{"compound": "the gas-phase ion-pair formation e⁻ + AlH(OiPr) → Al(OiPr)⁺ + H⁻ + e⁻", "method": "ωB97M-V//ωB97X-D3(BJ)", "remark": "not checked against measurements", "reaction threshold energy from thermochemistry at 0 K [eV]": 9.19}
{"compound": "aqueous half-reaction [Cu(N2H4)(H2O)5]²⁺ + e⁻ ⇌ [Cu(N2H4)(H2O)2]⁺ + 3 H2O", "system": "ligand, in any protonation state: hydrazine", "method": "ωB97M-V/SMD//B3LYP-D4 with no outer waters and a literature proton hydration energy", "remark": "this method missed its lab check; the method's mean absolute error on like measurements is 0.49 V", "standard reduction potential vs. SHE [V]": 0.66}
{"compound": "Nb(110) with 3.3×10¹⁴ cm⁻² Cl adsorbed on the terrace", "system": "etch step *NbOCl + *Cl → NbOCl2(g) (the Nb is an adatom, and takes Cl from the terrace), surface unit cell of 1.23 nm²", "method": "r2SCAN+rVV10", "remark": "not checked against measurements; the open-shell product is less sure", "ΔE_rxn including desorption of the products [eV]": 5.84, "product desorption energy [eV]": 5.33, "energy to desorb the gaseous product from its lowest-energy adsorbed form found [eV]": 5.47}
{"compound": "clean Ru(0001) surface", "system": "Cl atom (bonded to 3 Ru of the surface; one of 2 alike) of reacted Cl2 (split into 2 × Cl (on Ru)), adsorbed at a surface density of 0.99 × 10¹⁴ per cm²", "method": "PBEsol ΔSCF on r2SCAN+rVV10 geometries", "remark": "not checked against measurements; other products may be lower", "Cl 2p3/2 core-level shift (CLS) in binding energy from Cl bonded to Cl in the free Cl2 molecule, after addition of the adsorbate-free work function [eV]": -3.78}
{"compound": "Si", "system": "substitutional Au atom neighboring interstitial Si, charge -1, atom: Si with 1 Au at 2.29 Å and 3 Si at 2.32 Å, 2.3 Å from the defect", "method": "r2SCAN ΔSCF", "remark": "such values missed their lab check; one k-point can split like atoms by about 0.3 eV; the frozen core may make Si's shifts 10 to 20% too large", "Si 2p core-level binding energy shift from the defect-free crystal [eV]": -0.90, "Si 2p BE shift due to initial-state effects, relative to the perfect lattice [eV]": -0.88, "final-state contribution to the Si 2p core-level shift relative to the perfect crystal [eV]": -0.02}
{"compound": "aqueous cleavage of the Si-H bond of Si(SiH3)(NH2)(OH)-H (a cluster model of silicon with nitrogen) by F⁻", "system": "3 added explicit waters, c(etchant) = 1 mol/L, along the associative path", "method": "r2SCAN-D4/SMD//B3LYP-D4", "remark": "this method missed its lab check", "Δ‡G at 25 °C (greatest increase from the reactants or any preceding local minimum) [kJ mol⁻¹]": 67.6, "common logarithm of the transition-state theory (TST) rate per bond per second in 1 molar etchant at 25 °C": 0.9}
{"compound": "Si0.5Ge0.5(100)-2×1 passivated with one chlorine atom per dimer atom", "system": "one impact of a neutral 50 eV Ar atom, incident along the normal, aimed at a point 0.1 Å from the middle of the widest gap between the top atoms, on a line that passes 1.85 Å from Ge 1.2 Å below the top and 0.23 Å from Ge 2.5 Å below the top, slab at 0 K, depths below the host's highest atom, negative above it", "method": "r2SCAN molecular dynamics", "remark": "one trajectory, not a mean", "kinetic energy of the impinging particle at a simulation time of 0.8 fs [eV]": 50.03, "kinetic energy of the impinging particle at a simulation time of 5 fs [eV]": 49.98, "kinetic energy of the impinging particle at a simulation time of 9.2 fs [eV]": 49.72, "kinetic energy of the impinging particle at a simulation time of 13.4 fs [eV]": 49.17, "kinetic energy of the impinging particle at a simulation time of 17.6 fs [eV]": 48.82, "kinetic energy of the impinging particle at a simulation time of 21.9 fs [eV]": 49.02}
{"compound": "Ti at the Σ9 (221)[1-10] symmetric tilt grain boundary in fcc Cu", "system": "1.3 solute atoms per nm²", "method": "r2SCAN", "remark": "this method missed its lab check", "energy change on moving the solute from its most stable bulk Cu site to the most stable segregation site (negative if bound) [eV]": -0.23}
{"compound": "H/4H-SiC(0001) (1 ML, Si on-top sites)", "system": "gain peak (mostly the Si-H stretch of SiH bonded to three C; the lower in wavenumber of 2 such) in the infrared difference spectrum (after less before, reacting groups only, field normal to the surface, 20 cm-1 line width) of the step Si-H* + HfCl4 → Si-HfCl3* + HCl, 1.0 nm² supercell", "method": "r2SCAN+rVV10", "remark": "not checked against measurements; the product may have lower forms", "gain in integrated IR intensity per cell, taken as that of one line of matching height [km/mol]": 110}
{"compound": "CaF2(111)", "system": "ligand transfer F* + AlCl(CH3)2 → Cl* + AlF(CH3)2, which hands Cl to a top Ca atom (originally bonded to 7 F), 1.52 nm² cell", "method": "RPBE//r2SCAN+rVV10", "remark": "not checked against measurements", "E_ads of the reactant prior to reaction (more negative = stronger binding) [eV]": -0.60, "ΔE (separated reactants → separated products) [eV]": -0.20, "reaction energy with products still adsorbed, relative to the separated reactants [eV]": -1.01, "product desorption energy [eV]": 0.81}
{"compound": "amorphous Ga-Zn-O with Ga:Zn = 1:5", "system": "O atom (bonded to 4 Zn; 2.86 Å from the defect) at an O vacancy holding one H (charge +1; as H on metal; the missing O was bonded to 4 Zn; nearest metals Zn at 1.7 Å, Zn at 2.1 Å, Zn at 2.7 Å, Zn at 2.7 Å and Ga at 3.2 Å)", "method": "r2SCAN", "remark": "such values missed their lab check; a learned potential made the glass", "C_Q (e²qQ/h) of ¹⁷O [MHz]": -2.45, "η (EFG)": 0.67}
{"compound": "low quartz (SiO2)", "system": "C substitutional on O neighboring H at an interstitial site, charge 0, C1 symmetry, atom: the defect's H, with 1 C as neighbours", "method": "r2SCAN", "highest single-atom vibrational wavenumber with all other atoms frozen [1/cm]": 3067, "single-atom vibrational frequency along the axis of intermediate stiffness with all other atoms frozen [1/cm]": 968, "single-atom vibrational frequency in the softest direction with all other atoms frozen [1/cm]": 443}